Computed values

crystal	symmetry	case	functional	remark	result
rhombohedral Ga2InB2Sb5(11-20) surface	R3m, no. 160	6.1 Å film	r²SCAN	-	E_vac − E_VBM 4.21 eV
cubic SnNb4Se8(001) surface	F-43m, no. 216	5.3 Å film	PBEsol	-	vacuum work function 4.83 eV
trigonal Pt2SrBa3O9	P-3m1, no. 164	K-for-Ba substitution (KBa) (9-fold site), 1 in 6	PBEsol	-	substitution energy E_sub 3.78 eV
triclinic Mo2BiCuO8	P1, no. 1	neutral Bi-on-Mo antisite defect (BiMo) (5-fold site), 36-atom cell	r²SCAN	-	theoretical widest gap in the density of states around E_F 0.569 eV
Mg6Se4TeS	Cm	-	PBEsol+D3(BJ)	-	theoretical band gap 2.04 eV
tetragonal ZnPt2SrGe(100) surface	I-4m2, no. 119	6.5 Å film	HSE06	doubtful: it includes the strain energy of another functional's geometry	γ_surf 0.95 J/m^2
trigonal Pd2SbTe3	P-3, no. 147	Nb-for-Sb substitution (NbSb), 1 in 6	HSE06	-	density of states within about 0.4 eV of the Fermi energy 0.391 states/eV per atom
Zn2CdHg4STe6	Cm	-	HSE06	-	formation energy per atom -0.40 eV per atom